DFT results

NiGa2TeO6 (C2/c), T = 600 K by r2SCAN+U → lattice thermal conductivity within one 100 nm grain (a) 2.5 W/(m K), lattice thermal conductivity within one 100 nm grain (b) 2.4 W/(m K), lattice thermal conductivity within one 100 nm grain (c) 4.0 W/(m K)
Ca3YAs3 (P213) by r2SCAN → isochoric specific heat at 298 K 0.383 J/(g K)
CsPO2N2H4 (P43212) by r2SCAN → elastic constant (C11) 37.8 GPa, elastic constant (C12) 20.1 GPa, elastic constant (C13) 12.1 GPa, elastic constant (C33) 39.6 GPa, elastic constant (C44) 10.3 GPa, elastic constant (C66) 19.2 GPa
GaSiAsS (P3m1) by r2SCAN+rVV10 and r2SCAN → mean longitudinal polar phonon 40 meV